{"compound": "gaseous ScCl3(NCMe)", "system": "name: (acetonitrile)trichloroscandium", "method": "binary-encounter-Bethe (BEB) theory on G0W0 levels//ωB97X-D3(BJ)", "remark": "not checked against measurements", "total electron-impact ionization cross section at 12 eV [Å²]": 0.588, "total electron-impact ionization cross section at 15 eV [Å²]": 3.57, "total electron-impact ionization cross section at 20 eV [Å²]": 8.27, "total electron-impact ionization cross section at 30 eV [Å²]": 14.7, "total electron-impact ionization cross section at 50 eV [Å²]": 19.6, "total electron-impact ionization cross section at 70 eV [Å²]": 20.5}
{"compound": "SiH4 on the Si-terminated tetragonal MoSi2(112) surface at an initial Br coverage of 6.5 atoms/nm²", "system": "A = 1.24 nm²", "method": "RPBE//rev-vdW-DF2", "remark": "the same calculation in rev-vdW-DF2 missed its lab check on clean surfaces; the surface itself rearranges; the layer has a lower arrangement that the search missed", "ΔE_ads (negative for stable adsorption) [eV]": 0.30, "adsorption energy relative to that on the clean surface (positive = destabilized) [eV]": 0.19}
{"compound": "In0.5Ga0.5As(110) surface carrying 1.4 adsorbed chlorine atoms per nm², with no adsorbates beforehand", "system": "removal of one surface atom as In(g), cell area 1.46 nm²", "method": "RPBE//r2SCAN+rVV10", "remark": "not checked against measurements; a rebuilt layer, which a real surface needn't reach; an upper bound; the alloy is an ordered stand-in", "ΔE_removal at the most favorable site found, with any ligands drawn from the surface [eV]": 3.79}
{"compound": "HCOOH(ads) → CHOH(ads) + O(ads) on Mo(321) at an I precoverage of 5.4 nm⁻²", "system": "A = 1.11 nm²", "method": "harmonic transition-state theory on optB88-vdW//rev-vdW-DF2", "remark": "the same calculation in rev-vdW-DF2 missed its lab check on clean surfaces' barriers; the layer rearranges into a higher form than its reference, and a lower one may exist; any barrier to entering the layer is left out", "log10 γ (reaction probability per gas-phase collision with the surface, no blocking by the layer, 300 °C)": -2.0}
{"compound": "iridium oxide", "space_group": "P4_2/mnm", "system": "tin in an interstitial position (Sn_i)", "method": "PBEsol on r2SCAN geometries", "remark": "not checked against measurements; it pushes an atom of Ir off its site", "E_sol(Sn) vs. bulk Sn [eV]": 4.66}
{"compound": "C-type yttrium oxide", "system": "hydrogen in an interstitial position (H_i), total magnetization (μB): 0 for q = +1, 1 for q = 0", "method": "HISS", "remark": "one charge is never the lowest (negative U); the host also self-traps holes; such values missed their lab check", "emission linewidth at 0 K for hole capture by the 0 charge state [eV]": 0.58}
{"compound": "one N2 molecule on free-standing graphene with a 16-atom hole (four rings, fused as in pyrene) whose 10 rim atoms are replaced by O", "system": "bound by physisorption", "method": "r2SCAN+rVV10", "maximum displacement d_max of any atom in the sheet [Å]": 0.00, "net spin magnetisation [μ_B]": 0.00}
{"compound": "cubic scandium oxide", "system": "aluminum-on-scandium substitution (Al_Sc), on Sc bonded to 6 O at 2.12 Å on average, magnetization 0 μB per cell at charge 0 and 1 μB per cell at charge -1", "method": "r²SCAN", "remark": "one charge would lose its carrier to a band; this method missed its lab check", "(0/−1) defect level above the top of the valence band [eV]": 4.69, "(0/−1) defect level below the bottom of the conduction band [eV]": -0.25}
{"compound": "zircon-type ZrSiO4", "system": "beryllium-on-silicon substitution (Be_Si)", "method": "DD-RSH-CAM", "emission linewidth at room temperature for electron capture by the -1 charge state [eV]": 0.84}
{"compound": "MgO(111) covered with bridging OH at 13.1 per square nanometre", "system": "band of the Mo-O stretch of O bonded to three Mg and Mo (mixed with the symmetric Mg-O stretch of O bonded to three Mg and Mo; skeletal bend at Mg bonded to six O; one mode per cell) at the reacting site after the step O-H* + MoO2Cl2 → O-MoO2Cl* + HCl, simulation cell of 0.9 nm²", "method": "r2SCAN+rVV10", "remark": "not checked against measurements; the product may have lower forms", "integrated IR absorption intensity per cell, polarised along the surface normal [km/mol]": 110}
{"compound": "gallium phosphide", "space_group": "F-43m", "system": "lithium interstitial at the Ga-core 30-degree Shockley partial, Burgers vector 1/6⟨112⟩, line along ⟨110⟩, glide plane (111), core structure: glide set, with its core atoms paired along the line, one defect per 15.4 Å of line", "method": "HSE06 on r2SCAN geometries", "remark": "not checked against measurements", "thermodynamically stable defect charge state at the core, midgap Fermi level [e]": 1, "stable q (bulk site, E_F − E_V = E_g/2) [e]": 1}
{"compound": "amorphous In-Ga oxide (In:Ga = 2:1)", "system": "O atom (bonded to 4 In; 3.71 Å from the defect) at an O vacancy (charge +2; the missing O was bonded to 2 In and 1 Ga; nearest metals Ga at 1.9 Å, In at 2.5 Å, In at 2.8 Å, In at 3.2 Å and In at 3.6 Å)", "method": "r²SCAN", "remark": "not checked against measurements; a learned potential made the glass; includes a lasting rearrangement of the glass; without the cell's charged background, about 0.2 eV higher per unit of positive charge; with the core hole its sign may differ", "O 1s binding energy shift in the initial-state approximation, relative to the O mean in the pristine film [eV]": -0.53, "O 1s binding energy shift in the initial-state approximation, relative to the same atom without the defect [eV]": -0.12}
{"compound": "one Se atom on free-standing monolayer h-BN with a six-atom hole (one ring) whose 6 rim atoms each carry one H", "method": "r2SCAN+rVV10", "remark": "not checked against measurements", "further energy gain over its best ordinary site (at a site where it displaces an atom of the sheet, at coarser settings) [eV]": 1.83}
{"compound": "formation of RuCl2(CO)2* and CO* from RuCl2(CO)3* on ruthenium (0001) precovered with NH at an areal density of 7.9 × 10¹⁴ cm⁻²", "system": "A = 1.02 nm²", "method": "r2SCAN+rVV10//rev-vdW-DF2", "remark": "the same calculation in rev-vdW-DF2 missed its lab check on clean surfaces' barriers; the barrier may be too high, as the path starts above the reactants' lowest state; the layer rearranges into a higher form than its reference, and a lower one may exist", "TS energy vs. gas-phase reactant [eV]": -3.66, "transition-state energy relative to that on the clean surface, both referenced to the gas phase [eV]": 1.56}
{"compound": "dissociation of adsorbed SiHCH3 into adsorbed SiCH3 and H on Si/Ti-terminated C54 TiSi2(131) (a < b < c setting)", "method": "optB88-vdW//rev-vdW-DF2", "remark": "not checked against measurements", "surface reaction energy ΔE, each adsorbate in its own cell [eV]": 0.09}
{"compound": "Ta adatom on Pd(111)", "method": "GGA-PBEsol", "remark": "the same calculation in r2SCAN+rVV10 missed its lab check on metal adatoms", "E_ad, free-atom reference (negative for exothermic adsorption) [eV]": -8.183}
{"compound": "bare (10-10) face of GaN", "system": "surface Ga atom (bonded to 3 N, and to O of the adsorbate; level with the adsorbate-free surface's top heavy atom) beside intact adsorbed O3, at a coverage of 1.01/nm²", "method": "HSE06 ΔSCF on r2SCAN+rVV10 geometries", "remark": "its lab check passed, but had no case like this; at best metastable, as a reacted form is lower", "ΔBE(Ga 2p3/2) vs. the substrate peak [eV]": 0.51}
{"compound": "WO3", "space_group": "P21/c", "system": "interstitial Ni", "method": "HSE", "remark": "a lower state may be missing; this method missed its lab check on levels", "ZPL energy for electron capture by the +3 charge state [eV]": 1.85, "Franck–Condon relaxation energy on electron trapping by the +3 charge state [eV]": 2.12}
{"compound": "HfO2/SiO2/Si(001)", "system": "Hf atom (bonded to 6 O at 1.95 to 2.34 Å; 2.5 Å from the defect's centre; 0.6 Å into the amorphous HfO2 from the SiO2/HfO2 interface nearest the channel's upper face) at an O vacancy (charge +2; 1.6 Å into the amorphous HfO2 from the SiO2/HfO2 interface nearest the channel's upper face) in a stack", "method": "HSE", "remark": "one small model of the interface; includes a wider rearrangement of the stack; atoms move off their sites; the defect has rebonded away from its first site", "ground-state IAO charge of Hf [e]": 1.60}
{"compound": "amorphous indium gallium oxide with an atomic In:Ga ratio of 1:5", "system": "Ga atom (neighbours O at 1.84, 1.85 and 1.89 Å; H at 1.57 Å; nearest metal Ga at 2.95 Å; 1.57 Å from the defect) at an O vacancy holding one H (charge -1; as H on metal; the missing O was bonded to 3 Ga; nearest metals Ga at 1.4 Å, Ga at 1.9 Å, Ga at 2.0 Å, Ga at 3.2 Å and Ga at 3.5 Å)", "method": "LAK ΔSCF on r2SCAN geometries", "remark": "not checked against measurements; a learned potential made the glass; metals trap two of the electrons, and in HSE06 such forms are almost never as stable as charge +1; without the cell's charged background, about 0.2 eV higher per unit of positive charge", "core-electron binding energy shift ΔCEBE of Ga 2p from the Ga mean in the defect-free film [eV]": -0.46}
{"compound": "pristine β-Si3N4(0001)", "system": "C atom (in C2H5; bonded to 2 H and C, and to Si of the surface) of reacted C2H6 (split into C2H5 (on Si) and H (on N)), at a coverage of 0.67/nm²", "method": "HSE06 ΔSCF on r2SCAN+rVV10 geometries", "remark": "its lab check passed, but had no case like this; the surface is metastable, as it has a lower form; other products may be lower", "C 1s core-level binding energy (CLBE, from the surface's pre-adsorption vacuum level, aligned to one measured peak) [eV]": 289.15}
{"compound": "AlEt3 adsorbed on hydroxylated β-Ga2O3(010), with 5.8 terminal OH and 5.8 bridging OH per nm²", "system": "non-dissociative adsorption, θ = 0.73 nm⁻²", "method": "r2SCAN+rVV10", "surface distortion energy [eV]": 0.47, "E(adsorbate in adsorbed geometry) − E(relaxed free adsorbate) [eV]": 0.43, "interaction energy of the deformed adsorbate and surface [eV]": -2.69, "change in nonlocal dispersion energy on adsorption [eV]": -0.55}
{"compound": "tantalum", "space_group": "Im-3m", "system": "substitutional gallium atom (Ga_Ta)", "method": "r²SCAN", "Bader charge on Ga [e]": -0.77, "magnetic moment on the Ga atom [μ_B]": 0, "relaxation volume [Å^3]": -2.6, "closest Ga-Ta contact [Å]": 2.88}
{"compound": "one Ca atom on free-standing monolayer 1H-MoTe2 with one Mo vacancy", "method": "RPBE on r2SCAN+rVV10 geometries", "remark": "not checked against measurements; leaving the opening costs more", "E_b for penetration through the sheet, from the most stable site [eV]": 2.44}